| crystal | system | method | remark | distance from the Pt atom to its nearest neighbour, Al (charge +1) [Å] |
|---|---|---|---|---|
| zinc-blende AlSb | Pt interstitial (Pt_i) | DFT-HSE06 | this charge state isn't settled | 2.55 |